{"formula": "Sr2CdSeO6", "sg": "Fm-3m, cubic", "case": "on the lattice of Ba2CdSeO6", "xc": "r²SCANh", "calculated minimum vertical band gap [eV]": 1.451}